DFT results

tetragonal Hf4ZrRh intermetallic (P4/mmm) / SOGGA / density of states within about 0.4 eV of the Fermi level 1.096 states/eV per atom
trigonal TaMoSi2C4 (P3m1), Sc_Mo, 1 out of 4 / PBEsol / density of states within about 0.4 eV of the Fermi level 0.359 states/eV per atom
trigonal TaMoAs2 (tantalum molybdenum arsenide) (P-3m1), (10-10) facet, 11.5 Å thick film / HISS+SOC / calculated band gap 0.00 eV
tetragonal Y8Cu5AuZn2 intermetallic (I4/mmm) / MACE-MPA-0 (machine-learned potential) / energy of formation -0.35 eV/atom
tetragonal Rh2CuAl intermetallic (P4/mmm), Ga_Al, 1 out of 8 / PBEsol / substitution energy 0.63 eV
trigonal Nb4V2CN5 (P3m1), neutral v_C, 48 atoms per supercell, pure elements as reference / r2SCAN / defect formation energy 1.50 eV
CrSbS3 (Pnma), (001) surface, 6.3 Å film / PBEsol+DMFT / largest lasting moment of a d shell in the paramagnet 3.121 μB / largest instantaneous moment of a d shell 3.330 μB
orthorhombic CaSn2Te3 (calcium tin telluride) (Immm), (001) facet, 13.4 Å thick film / r2SCAN / electron affinity 4.47 eV
tetragonal PtPd4Cu4 intermetallic (I4/mmm), (100) facet, 8.0 Å thick film / optPBE-vdW (remark: doubtful: it includes the strain energy of another functional's geometry) / surface energy 1.62 J/m2
Sc4SnC2Sb (P-6m2), neutral Sc vacancy (site 1 of 2), 32-atom cell, from the pure elements / LDA (remark: doubtful: it includes the strain energy of another functional's geometry) / defect formation energy 5.35 eV
HfTaNb (I4mm), (100) surface, 8.4 Å film / r2SCAN / work function 3.37 eV
tetragonal Cu6GaO8 (copper gallium oxide) (I4/mmm) / r2SCAN / density of states within about 0.4 eV of the Fermi level 0.430 states/eV per atom
tetragonal VAgAl2 intermetallic (P4/mmm), (110) facet, 9.7 Å thick film / WC (remark: doubtful: it includes the strain energy of another functional's geometry) / surface energy 1.59 J/m2
pyrite-type ZnO2, Nb_Zn, 1 out of 8 / r2SCAN / mean distance from the doped site to its 6 nearest neighbours 2.043 Å / change in volume per atom 3.648 %
Ca3Ta3WN8 (R-3m) / BEEF-vdW / density of states within about 0.4 eV of the Fermi level 0.386 states/eV per atom
tetragonal HfTaGe (hafnium tantalum germanide) (P4/nmm), (001) facet, 7.4 Å thick film / HSE06 / calculated band gap 0.00 eV